G0W0@ωB97X-D3(BJ)//ωB97X-D3(BJ) predicts that gaseous Mo(Me-amd) (name: (N,N'-dimethylacetamidinato)molybdenum) (remark: not checked against measurements) has a binding energy of occupied level 19 counted down from the HOMO, degenerate levels counted once of 16.1 eV, a binding energy of occupied level 20 counted down from the HOMO, degenerate levels counted once of 16.2 eV, a binding energy of occupied level 21 counted down from the HOMO, degenerate levels counted once of 17.2 eV, a binding energy of occupied level 22 counted down from the HOMO, degenerate levels counted once of 21.1 eV, a binding energy of occupied level 23 counted down from the HOMO, degenerate levels counted once of 22.8 eV and a binding energy of occupied level 24 counted down from the HOMO, degenerate levels counted once of 23.6 eV. G0W0@ωB97X-D3(BJ)//ωB97X-D3(BJ) gives gaseous CrOBr3 (name: tribromooxochromium) (remark: not checked against measurements) a binding energy of occupied level 19 counted down from the HOMO, degenerate levels counted once of 24.6 eV and a binding energy of occupied level 20 counted down from the HOMO, degenerate levels counted once of 29.8 eV.